First-principles data

We ran HSE06 hybrid DFT on the neutral Nᵢ defect in Ti₄P₃ (I-43d) (supercell size: 28 atoms) and found that its density of states N(E) averaged over approximately E_F ± 0.4 eV is 0.455 states/eV per atom.
We ran r2SCAN+rVV10 on a sheet of NbSeSI2 (P-1) (2 layers) and found that its ionization energy is 5.42 eV.
When Zn substituting for B in Tl3BO3 (P63/m) (1 in 4) is calculated with r2SCAN meta-GGA (remark: doubtful: the moment doesn't fit the electron count, so bands are partly filled on this k-mesh), the net spin magnetic moment per cell is 0.555 μB and the largest on-site spin moment is 0.038 μB.
When TiCo2Al2 (I4/mmm) is calculated with DFT (PBEsol), the a-axis lattice constant is 2.749 angstrom and the c-axis length is 17.19 angstrom.
We ran PBEsol+DMFT on the (100) surface of FePt4Ni4 (I4/mmm) (7.8 Å film) and found that its calculated band gap is 0.00 eV.
We ran MS-B86bl on IrRuCo2Ni4Al8 (Fmm2) (remark: doubtful: it includes the strain energy of another functional's geometry) and found that its formation energy from the elements is -0.72 eV per atom.
When MgSc₂Ir (Fm-3m) is calculated with v2-sregTM, the density of states N(E) averaged over approximately E_F ± 0.2 eV is 0.813 states/eV per atom and the mean Fermi velocity ⟨v_F⟩ is 2.866 10⁵ m/s.
We ran HSEsol on CdHg2SeTe2 (I-4m2) and found that its calculated largest gap near E_F is 0.332 eV and its calculated energy gap between occupied and unoccupied states is 0.332 eV.
We ran rVV10 on the neutral Hfᵢ defect in CuInHf₂O₆ (R3) (pure-element reservoirs, 70-atom supercell) and found that its E_form is -0.11 eV.
When Ru substituting for Fe (site 1 of 3) in Fe5Ga3 (Cmmm) (10% Ru) is calculated with PBEsol+DMFT, the maximum long-time d-shell magnetic moment in the paramagnetic phase is 1.971 μB and the largest instantaneous d-shell moment m_inst is 2.425 μB.
When the Ge_Ga defect in CrPt₉Ga₂ (P4/mmm) (1 in every 8 substituted) is calculated with r2SCAN meta-GGA, the a-axis lattice constant is 3.916 angstrom, the c-axis length is 11.68 angstrom, the average of the 12 shortest interatomic distances from the doping site is 2.775 angstrom and the volumetric strain based on volume per atom is 0.247 %.
When Ba4Sr2Ca3 (C2/m) is calculated with DFT (PBEsol), the bulk elastic modulus is 12 GPa.
We ran DFT-LDA on a neutral Sr vacancy in SrZnC2N4 (P21/m) (32-atom cell, from the pure elements) (remark: doubtful: it includes the strain energy of another functional's geometry) and found that its E_form is 8.85 eV.
We ran SevenNet-0 (machine-learned potential) on Ag₅Al₇ (Cmmm) and found that its G_Hill is 10.33 GPa, its isotropic Young's modulus in the Voigt–Reuss–Hill (VRH) scheme is 29.85 GPa and its Poisson's ratio ν_H in the Hill approximation is 0.444.
We ran HSE06 hybrid DFT on the neutral Sᵢ defect in Ba₃Nb₂S₇ (I4/mmm) (pure-element reservoirs, 24-atom supercell) (remark: doubtful: it includes the strain energy of another functional's geometry) and found that its E_form is 0.70 eV.
When Rb4Hg2O (C2/m) is calculated with r2SCAN+D3(BJ)-ATM, the volume is 37.5 Å³ per atom.